According to optB88-vdW//rev-vdW-DF2, the surface reaction cyclo[CH<sub>2</sub>CH<sub>2</sub>CH<sub>2</sub>CH<sub>2</sub>CH<sub>2</sub>CH<sub>2</sub>CHCH](ads) → cyclo[CH<sub>2</sub>CH<sub>2</sub>CH<sub>2</sub>CHCH<sub>2</sub>CH<sub>2</sub>CHCH](ads) + H(ads) on Ir(211) (remark: not checked against measurements) has a reaction energy (each species adsorbed separately) of -0.26 eV.
At the rev-vdW-DF2 level, the reaction CH2C* + O* → CHC* + OH* on Mo(110) (remark: not checked against measurements) shows a reaction energy (each species adsorbed separately) of 0.17 eV.
At the HSE06-D3(BJ)//r2SCAN+rVV10 level, the reaction [C4H9O3P]H* + MoO2Cl2 → [C4H9O3P]MoO2Cl* + HCl at a full inhibitor layer of butylphosphonic acid (bound by BuPO3H2 + OH* → PC4H10O3* + H2O; 5.4 per nm²), less one molecule per cell, on amorphous Al<sub>2</sub>O<sub>3</sub> film surface with an areal OH density of 7.2/nm² (supercell area of 1.11 nm²) (remark: not checked against measurements; one patch of a glass that a learned potential made; the reference layer relaxed to a lower form; the slab has a lower form) shows a reaction energy (from the separated reactants to the adsorbed products) of -0.44 eV and a reaction energy (from the separated reactants to the separated products) of -0.49 eV.
According to optB88-vdW//rev-vdW-DF2, the elementary step SiF<sub>3</sub>N(CH<sub>3</sub>)<sub>2</sub>* + * → SiF<sub>2</sub>N(CH<sub>3</sub>)<sub>2</sub>* + F* on CoSi<sub>2</sub>(111) with Si termination (remark: not checked against measurements) has a reaction energy (each species adsorbed separately) of -0.60 eV.
According to rev-vdW-DF2//r2SCAN+rVV10, the reaction [C4H9S]* + WCl5 → Cl* + [C4H9S]WCl4 at a full inhibitor layer of butanethiol (bound by BuSH → C4H9S* + ½ H2; 5.6 per nm²) on clean TiN(100) (supercell area of 1.78 nm²) (remark: not checked against measurements; other bonds change too; the reference layer relaxed to a lower form) has a reaction energy (from the separated reactants to the separated products) of 0.63 eV.
At the optB88-vdW//rev-vdW-DF2 level, dissociation of adsorbed WBr3 into WBr2* and Br* on Si-terminated t-WSi2(112) (tetragonal) (remark: this method puts whole depositions too far uphill) shows a reaction energy (each species adsorbed separately) of -0.27 eV.
According to rev-vdW-DF2, the splitting of surface-bound SiCl<sub>3</sub>F into surface-bound SiCl<sub>3</sub> and one fluorine adatom on the molybdenum/silicon-terminated (110) face of tetragonal MoSi<sub>2</sub> (remark: not checked against measurements) has a reaction energy (each species adsorbed separately) of 0.38 eV.
According to ωB97M-V//r2SCAN+rVV10, the reaction GeH4 → GeH3* + H* (with the H going to the surface's O, opening one of the surface's Si-O bonds) on SiOCH model surface of methylated a-SiO<sub>2</sub> (2.8 Si-CH<sub>3</sub>/nm², 1.4 OH/nm²) (supercell area of 1.45 nm²) (remark: not checked against measurements; one patch of a glass that a learned potential made; the slab may have a lower form) has a reaction energy (from the separated reactants to the adsorbed products, with the surface annealed) of 0.46 eV.
At the HSE06-D3(BJ)//r2SCAN+rVV10 with a ωB97M-V cluster correction level, the reaction H* + H* → H2(g) (recombinative desorption) at neighbouring atoms of two dimers in one row (Ge-H and Ge-H) on H-terminated Ge(001)-(2×1) (surface supercell of 2.56 nm²) (remark: not checked against measurements) shows a reaction energy (to the separated products) of 1.80 eV.
At the optB88-vdW//rev-vdW-DF2 level, C<sub>2</sub>H<sub>2</sub>* → CHC* + H* on Ru(0001) (remark: not checked against measurements) shows a reaction energy (each species adsorbed separately) of -0.02 eV.
At the rev-vdW-DF2 level, the reaction HfCpN* → HfN* + (Cp)* on Hf/N-terminated HfN(100) (remark: this method puts whole depositions too far uphill; the program warned about an electronic state) shows a reaction energy (each species adsorbed separately) of 0.52 eV.
According to r2SCAN+rVV10//rev-vdW-DF2, SiH<sub>4</sub>* + Br* → SiH<sub>3</sub>* + HBr* on Si-terminated C54-TiSi<sub>2</sub>(111) (remark: not checked against measurements; a pose with a barely broken bond is lower) has a reaction energy (each species adsorbed separately) of 0.72 eV.
At the r2SCAN+rVV10//rev-vdW-DF2 level, acac loss from adsorbed NiO(acac), giving NiO* + acac*, on Ni(111) (acac: acetylacetonate) (remark: this method puts whole depositions too far uphill) shows a reaction energy (each species adsorbed separately) of 0.57 eV.
According to rev-vdW-DF2, H<sub>2</sub>* + Cl* → HCl* + H* on the silicon-terminated (110) surface of Mo<sub>3</sub>Si (remark: not checked against measurements) has a reaction energy (each species adsorbed separately) of 1.06 eV.
At the optB88-vdW//rev-vdW-DF2 level, the reaction Rh(CH2CHCH)* → Rh* + CH2CHCH* on Si-terminated MnP-type RhSi(011) (axes b < a < c) (remark: this method puts whole depositions too far uphill) shows a reaction energy (each species adsorbed separately) of 0.21 eV.
At the RPBE//r2SCAN+rVV10 level, the reaction CH3* + H* → CH4(g) (recombinative desorption) at two neighbouring top atoms (Ga-CH3 and Ga-H) on otherwise hydrogen-covered GaN (0001) face with a single Sc atom incorporated at the closest equivalent outermost-layer site not directly bonded to the reaction center (three out of four top-layer atoms carry H, 1.05 nm² simulation cell) (remark: not checked against measurements; the surface rearranged as it relaxed) shows a reaction energy (to the separated products) of 2.42 eV, a reaction energy (to the adsorbed products, before desorption) of 2.65 eV and a desorption energy of the gaseous product of -0.23 eV.
At the HSE06-D3(BJ)//r2SCAN+rVV10 level, the reaction [C6H6N]* + TiCl4 → Cl* + [C6H6N]TiCl3 at a full inhibitor layer of aniline (bound by aniline + OH* → C6H6N* + H2O; 2.7 per nm²) on amorphous TiO<sub>2</sub> film surface with an areal OH density of 4.1/nm² (supercell area of 1.46 nm²) (remark: not checked against measurements; one patch of a glass that a learned potential made) shows a reaction energy (from the separated reactants to the separated products) of 0.20 eV.
At the r2SCAN+rVV10 level, the reaction C4H9S* → C4H8 + SH* at a full inhibitor layer of butanethiol (bound by BuSH + OH* → C4H9S* + H2O; 4.1 per nm²) on amorphous MoO3 with 4.1 OH per nm² (a model of molybdenum's native oxide) (1.46 nm² cell) (remark: this method missed its lab check on layers' densities and losses; may be too low, as electrons probably enter the slab's coarsely sampled conduction band; one patch of a glass that a learned potential made) shows a reaction energy (to the adsorbed products) of 1.03 eV, a reaction energy (to the separated products) of 1.64 eV and a desorption energy of the gaseous product of 0.61 eV.
At the RPBE//rev-vdW-DF2 level, the dissociation step *WO<sub>2</sub>(C<sub>2</sub>H<sub>4</sub>)Cl → *WO<sub>2</sub>Cl + *C<sub>2</sub>H<sub>4</sub> on the (110) facet of W (remark: this method puts whole depositions too far uphill) shows a reaction energy (each species adsorbed separately) of -0.55 eV.
According to rev-vdW-DF2//r2SCAN+rVV10, the reaction Ge2H5* → GeH2* + GeH3* (decomposition of an adsorbed fragment; the group's GeH3 moves to a surface Si atom that is two bonds from its site, and its Ge atom bonds to a surface Si atom that is three or more bonds from its site) at the two atoms of one dimer (Si-Ge2H5 and Si-H) on (001)-(2×1) surface of Si, clean away from the reaction site (surface supercell of 2.36 nm²) (remark: not checked against measurements; other bonds change too; the surface rearranged as it relaxed) has a reaction energy of -0.24 eV.
According to rev-vdW-DF2, the reaction Co(CO)* → Co* + CO* on Co/Si-terminated CoSi(100) precovered with 9.4 SiCl per nm² (1.17 nm² cell) (remark: this method puts whole depositions too far uphill; the layer rearranges into a higher form than its reference, and a lower one may exist) has a reaction energy (each species adsorbed separately) of 0.20 eV.
At the r2SCAN+rVV10 level, the reaction [C4H9S]* + MoCl5 → Cl* + [C4H9S]MoCl4 at a full inhibitor layer of butanethiol (bound by BuSH + OH* → C4H9S* + H2O; 3.3 per nm²) on amorphous HfO<sub>2</sub> film surface with an areal OH density of 6.7/nm² (supercell area of 1.19 nm²) (remark: not checked against measurements; one patch of a glass that a learned potential made; the separated products may be too high) shows a reaction energy (from the separated reactants to the separated products) of -0.79 eV.
According to RPBE//rev-vdW-DF2, the splitting of adsorbed O<sub>2</sub> into 2 adsorbed oxygen atoms on the rhodium (111) surface carrying 6.0 CO species per square nanometer (A = 1.01 nm²) (remark: not checked against measurements) has a reaction energy (each species adsorbed separately) of -2.14 eV.
According to optB88-vdW//r2SCAN+rVV10, the reaction N-[C4H8O]* + Hf(OtBu)4 → N-Hf(OtBu)3* + [C4H8O]OtBu* (Hf(OtBu)4 = tetrakis(tert-butoxo)hafnium) at a full inhibitor layer of butanal (bound by butanal → C4H8O*; 0.9 per nm²) on NH<sub>2</sub>/NH-terminated amorphous Si<sub>3</sub>N<sub>4</sub> (4.3 NH<sub>2</sub>/nm², 4.3 NH/nm²) (supercell area of 1.16 nm²) (remark: not checked against measurements; its edge-sharing tetrahedra may be unusually reactive; one patch of a glass that a learned potential made; the slab has a lower form) has a reaction energy (from the separated reactants to the adsorbed products) of -0.34 eV.